First-principles data

## RuTiZr [P4/nmm, #129]
r²SCAN results
real part of the dielectric function at 633 nm: 5.7
imaginary part of the dielectric function at 633 nm: 27

## Ir$_5$Mg$_2$SiB$_2$ [P4/mbm, #127]
r²SCAN results
N(E$_F$) with SOC: 0.12 per eV per atom
cohesive energy E$_c$ including the spin-orbit interaction: 5.87 eV atom⁻¹

## GaHo [Cmcm, #63]
r²SCAN results
remark: 4f moments left out
d ln M/d ln V: -0.37
hydrostatic bulk modulus: 75.2 GPa

## Cu$_3$As (tricopper arsenide) [Pmmn, #59]
r²SCAN results
wavelength of the reflectance dip: 720 nm
reflectivity at the dip: 59 %

## SrNiO3 [Pm-3m]
r²SCAN+U results
interband imaginary permittivity ε″ at 0.5 eV: 28
interband imaginary permittivity ε″ at 0.75 eV: 14
interband imaginary permittivity ε″ at 1 eV: 13
interband imaginary permittivity ε″ at 1.25 eV: 10
interband imaginary permittivity ε″ at 1.5 eV: 7.0
interband imaginary permittivity ε″ at 2 eV: 4.4

## Sr3Rh2Au2Ge4 [Immm]
r²SCAN results
450 nm reflectance: 43 %
550 nm reflectance: 49 %
633 nm reflectance: 52 %
650 nm reflectance: 53 %

## Fe$_3$Ba$_4$S$_6$F$_4$ [Pnma, #62]
HSE results
calculated band-gap energy: 2.13 eV

## BaCu2Ga2 [I4/mmm]
r²SCAN results
5d-projected local density of states at the Fermi level per eV per barium atom: 0.47
3d-projected local density of states at the Fermi level per eV per copper atom: 0.10
4s-projected local density of states at the Fermi level per eV per gallium atom: 0.053
4p-projected local density of states at the Fermi level per eV per gallium atom: 0.56